Q: What does PBE+D3(BJ) give for a freestanding sheet of monoclinic ReS4W (Cm) (2-layer)?
A: The work function φ is 4.29 eV.